Calculated properties

compound  symmetry  functional  remark  energy of mixing ΔE_mix (reference states: WSnS4 and WHfS4, both in space group Pmma) [meV per atom]
W2HfSnS8  Pmm2  DFT-r2SCAN  doubtful: it includes the strain energy of another functional's geometry  1.013